Computed values

| Formula | Case | Method | Remark | Result |
|---|---|---|---|---|
| an adlayer of Me-amd on Ru(0001) | 1.59 nm² cell, Me-amd: N,N'-dimethylacetamidinate | rev-vdW-DF2 | not checked against measurements | mean formation energy per adsorbate (0.6 per nm², against CH4(g), NH3(g) and H2(g)) 2.49 eV; mean formation energy per adsorbate (1.3 per nm², against CH4(g), NH3(g) and H2(g)) 2.59 eV; mean formation energy per adsorbate (1.9 per nm², against CH4(g), NH3(g) and H2(g)) 2.69 eV; mean formation energy per adsorbate (2.5 per nm², against CH4(g), NH3(g) and H2(g)) 2.75 eV; mean formation energy per adsorbate (3.1 per nm², against CH4(g), NH3(g) and H2(g)) 2.83 eV; mean formation energy per adsorbate (3.8 per nm², against CH4(g), NH3(g) and H2(g)) 2.99 eV |
| adsorbed layer of chlorine atoms on the mixed Mo–N termination of beta-Mo₂N(001) | slab cell with a surface area of 1.08 nm² | optB88-vdW//rev-vdW-DF2 | not checked against measurements | mean formation energy per adsorbate (10.2 per nm², against Cl2(g)) -2.23 eV; mean formation energy per adsorbate (11.1 per nm², against Cl2(g)) -2.12 eV |
| adsorbed layer of H atoms on Al/Co-terminated CoAl(110) | slab cell with a surface area of 0.91 nm² | r2SCAN+rVV10//rev-vdW-DF2 | not checked against measurements; the slab's lower magnetic state isn't used | mean formation energy per adsorbate (17.6 per nm², against H2(g)) -0.63 eV; mean formation energy per adsorbate (19.7 per nm², against H2(g)) -0.54 eV; mean formation energy per adsorbate (21.9 per nm², against H2(g)) -0.43 eV; mean formation energy per adsorbate (23.0 per nm², against H2(g)) -0.37 eV |
| an adlayer of SiH3 on Si/Ti-terminated C54-TiSi2(131) (axes a < b < c) | 1.11 nm² cell | optB88-vdW//rev-vdW-DF2 | not checked against measurements | mean formation energy per adsorbate (6.3 per nm², against SiH4(g) and H2(g)) -0.71 eV; mean formation energy per adsorbate (8.1 per nm², against SiH4(g) and H2(g)) -0.40 eV |
| Si-terminated IrSi(011) bearing a NH adlayer (axes b < a < c) | slab cell with a surface area of 1.57 nm² | rev-vdW-DF2 | not checked against measurements | mean formation energy per adsorbate (0.6 per nm², against NH3(g) and H2(g)) 0.50 eV |
| SiH adlayer on Si-terminated RhSi(011), MnP structure type, axes chosen so that b < a < c | slab cell with a surface area of 1.58 nm² | RPBE//rev-vdW-DF2 | not checked against measurements | mean formation energy per adsorbate (13.3 per nm², against SiH4(g) and H2(g)) 0.04 eV |
| layer of adsorbed CH on Si-terminated HfSi(210) (lattice parameters b < c < a) | slab cell with a surface area of 1.07 nm² | RPBE//rev-vdW-DF2 | not checked against measurements | mean formation energy per adsorbate (0.9 per nm², against CH4(g) and H2(g)) 1.46 eV; mean formation energy per adsorbate (3.7 per nm², against CH4(g) and H2(g)) 1.51 eV; mean formation energy per adsorbate (5.6 per nm², against CH4(g) and H2(g)) 1.64 eV; mean formation energy per adsorbate (7.5 per nm², against CH4(g) and H2(g)) 1.71 eV; mean formation energy per adsorbate (8.4 per nm², against CH4(g) and H2(g)) 1.81 eV; mean formation energy per adsorbate (9.4 per nm², against CH4(g) and H2(g)) 1.91 eV |
| SiCl adsorbed on Mo(111) | slab cell with a surface area of 1.2 nm² | RPBE//rev-vdW-DF2 | - | mean formation energy per adsorbate (0.8 per nm², against SiH4(g), HCl(g) and H2(g)) -2.29 eV; mean formation energy per adsorbate (5.8 per nm², against SiH4(g), HCl(g) and H2(g)) -2.40 eV; mean formation energy per adsorbate (6.7 per nm², against SiH4(g), HCl(g) and H2(g)) -2.22 eV; mean formation energy per adsorbate (7.5 per nm², against SiH4(g), HCl(g) and H2(g)) -2.09 eV; mean formation energy per adsorbate (10.0 per nm², against SiH4(g), HCl(g) and H2(g)) -1.65 eV; mean formation energy per adsorbate (10.8 per nm², against SiH4(g), HCl(g) and H2(g)) -1.52 eV |
| CH₃CH(CH₃)O-covered N/Ti-terminated TiN(100) | slab cell with a surface area of 1.07 nm² | optB88-vdW//rev-vdW-DF2 | not checked against measurements | mean formation energy per adsorbate (0.9 per nm², against CH4(g), H2O(g) and H2(g)) 0.64 eV; mean formation energy per adsorbate (3.7 per nm², against CH4(g), H2O(g) and H2(g)) 0.44 eV; mean formation energy per adsorbate (4.7 per nm², against CH4(g), H2O(g) and H2(g)) 0.53 eV; mean formation energy per adsorbate (5.6 per nm², against CH4(g), H2O(g) and H2(g)) 0.69 eV; mean formation energy per adsorbate (6.5 per nm², against CH4(g), H2O(g) and H2(g)) 1.05 eV |
| Cp-covered Al-terminated Al₃Ta(110) | slab cell with a surface area of 1.86 nm² | optB88-vdW//rev-vdW-DF2 | not checked against measurements | mean formation energy per adsorbate (3.8 per nm², against CH4(g) and H2(g)) 5.19 eV; mean formation energy per adsorbate (4.3 per nm², against CH4(g) and H2(g)) 5.32 eV; mean formation energy per adsorbate (4.8 per nm², against CH4(g) and H2(g)) 5.65 eV; mean formation energy per adsorbate (5.4 per nm², against CH4(g) and H2(g)) 5.92 eV |
| an adlayer of NH on Si-terminated tetragonal MoSi2(112) | 1.24 nm² cell | optB88-vdW//rev-vdW-DF2 | not checked against measurements; the surface itself rearranges | mean formation energy per adsorbate (7.3 per nm², against NH3(g) and H2(g)) -0.63 eV; mean formation energy per adsorbate (9.7 per nm², against NH3(g) and H2(g)) -0.56 eV; mean formation energy per adsorbate (12.1 per nm², against NH3(g) and H2(g)) -0.49 eV; mean formation energy per adsorbate (16.9 per nm², against NH3(g) and H2(g)) -0.17 eV |
| an adlayer of PtCp on Pt(111) | 1.29 nm² cell | rev-vdW-DF2 | not checked against measurements; lies above a mixture of thinner and denser layers in rev-vdW-DF2 | mean formation energy per adsorbate (1.6 per nm², against Pt(s), CH4(g) and H2(g)) 5.19 eV; mean formation energy per adsorbate (2.3 per nm², against Pt(s), CH4(g) and H2(g)) 5.14 eV; mean formation energy per adsorbate (3.9 per nm², against Pt(s), CH4(g) and H2(g)) 5.58 eV |
| atomic fluorine adsorbed as a layer on Si-terminated TaSi₂(101̄2) | slab cell with a surface area of 1.53 nm² | rev-vdW-DF2 | not checked against measurements; the surface itself rearranges; may be far too high, as forms that rebuild the surface were set aside | mean formation energy per adsorbate (15.7 per nm², against F2(g)) -3.84 eV; mean formation energy per adsorbate (19.6 per nm², against F2(g)) -3.80 eV |
| adlayer of Cp on Sc/Si-terminated ScSi(010) (axes c < a < b) | slab cell with a surface area of 1.6 nm² | RPBE//rev-vdW-DF2 | not checked against measurements | mean formation energy per adsorbate (0.6 per nm², against CH4(g) and H2(g)) 5.33 eV; mean formation energy per adsorbate (1.9 per nm², against CH4(g) and H2(g)) 5.43 eV; mean formation energy per adsorbate (2.5 per nm², against CH4(g) and H2(g)) 5.52 eV; mean formation energy per adsorbate (3.1 per nm², against CH4(g) and H2(g)) 5.80 eV; mean formation energy per adsorbate (3.8 per nm², against CH4(g) and H2(g)) 6.09 eV; mean formation energy per adsorbate (4.4 per nm², against CH4(g) and H2(g)) 6.27 eV |
| CHC adsorbed on Ni(111) | slab cell with a surface area of 0.85 nm² | RPBE//rev-vdW-DF2 | not checked against measurements | mean formation energy per adsorbate (1.2 per nm², against CH4(g) and H2(g)) 3.31 eV; mean formation energy per adsorbate (2.4 per nm², against CH4(g) and H2(g)) 3.32 eV; mean formation energy per adsorbate (3.5 per nm², against CH4(g) and H2(g)) 3.38 eV; mean formation energy per adsorbate (4.7 per nm², against CH4(g) and H2(g)) 3.43 eV; mean formation energy per adsorbate (5.9 per nm², against CH4(g) and H2(g)) 3.69 eV; mean formation energy per adsorbate (7.1 per nm², against CH4(g) and H2(g)) 3.85 eV |
| layer of adsorbed CHC on Si-terminated TiSi(210) (lattice parameters b < c < a) | slab cell with a surface area of 0.97 nm² | rev-vdW-DF2 | not checked against measurements; the surface itself rearranges; at best metastable in rev-vdW-DF2 | mean formation energy per adsorbate (10.3 per nm², against CH4(g) and H2(g)) 3.64 eV |